DFT results

Formula, Symmetry, System, Method, Result, measured
Nb2CN, P-6m2, -, PBEsol, theoretical density 8.216 g/cm^3; average nearest-neighbor distance 2.183 Å; lattice parameter along the a axis 3.019 Å; c-axis lattice parameter 10.85 Å; average distance from the Nb site to its 6 nearest neighbors 2.209 Å, -
ordered Sn0.5Ge0.5O2, I4_1/a, -, PBEsol, theoretical density 6.799 g/cm^3; average nearest-neighbor distance 1.839 Å; lattice parameter along the a axis 4.825 Å; c-axis lattice parameter 10.71 Å; average distance from the Sn site to its 8 nearest neighbors 2.199 Å, -
Sr2ClF3, Pn-3m, -, PBEsol, theoretical density 3.800 g/cm^3; average nearest-neighbor distance 2.668 Å; lattice parameter along the a axis 6.162 Å; mean F–neighbor distance (4 nearest neighbors) 2.668 Å; mean Cl–neighbor distance (4 nearest neighbors) 2.668 Å, -
LiAu2Al, Fm-3m, -, PBEsol, theoretical density 11.92 g/cm^3; average nearest-neighbor distance 2.685 Å; lattice parameter along the a axis 6.201 Å; average distance from the Au site to its 8 nearest neighbors 2.685 Å, -
AlNi, R-3m, -, PBEsol, theoretical density 5.837 g/cm^3; average nearest-neighbor distance 2.482 Å; lattice parameter along the a axis 2.699 Å; c-axis lattice parameter 11.59 Å; average distance from the Ni site to its 12 nearest neighbors 2.591 Å, AlNi (Pm-3m): density = 5.86 g/cm³
SnS, P4_2/mmc, -, PBEsol, theoretical density 4.910 g/cm^3; average nearest-neighbor distance 2.666 Å; lattice parameter along the a axis 3.602 Å; c-axis lattice parameter 7.861 Å; average distance from the Sn site to its 4 nearest neighbors 2.666 Å, "SnS (herzenbergite, Pnma): density = 5.22 g/cm³"
Ru2TiAl, P4/mmm, -, r2SCAN, theoretical density 8.315 g/cm^3; average nearest-neighbor distance 2.619 Å; mean Al–neighbor distance (8 nearest neighbors) 2.619 Å; mean Ti–neighbor distance (8 nearest neighbors) 2.619 Å, -
TiNb3H8, Pm-3m, -, PBEsol, theoretical density 6.176 g/cm^3; average nearest-neighbor distance 1.917 Å; lattice parameter along the a axis 4.481 Å; mean Ti–neighbor distance (8 nearest neighbors) 1.905 Å; mean Nb–neighbor distance (8 nearest neighbors) 1.952 Å, -
B2 W0.5Mo0.5, -, -, PBEsol, theoretical density 14.99 g/cm^3; average nearest-neighbor distance 2.720 Å; lattice parameter along the a axis 3.141 Å; average distance from the W site to its 8 nearest neighbors 2.720 Å, -
Mg3ZnO4, Pm-3m, -, PBEsol, theoretical density 4.444 g/cm^3; average nearest-neighbor distance 2.114 Å; lattice parameter along the a axis 4.228 Å; mean Mg–neighbor distance (6 nearest neighbors) 2.114 Å; mean Zn–neighbor distance (6 nearest neighbors) 2.114 Å, -
Li3Sb, Fm-3m, +0.8% biaxial strain in the (001) plane, r2SCAN, theoretical density 3.369 g/cm^3; average nearest-neighbor distance 2.837 Å; shortest Sb–neighbor distance in the first coordination shell 2.837 Å; longest Sb bond length in the first coordination shell 2.837 Å; strain perpendicular to the (001) plane -0.717 %, "unstrained Li3Sb (β, Fm-3m): density = 3.29 g/cm³"
CrW3, Fm-3m, -, PBEsol, theoretical density 17.07 g/cm^3; average nearest-neighbor distance 2.672 Å; lattice parameter along the a axis 6.170 Å; mean Cr–neighbor distance (8 nearest neighbors) 2.672 Å; mean W–neighbor distance (8 nearest neighbors) 2.672 Å, -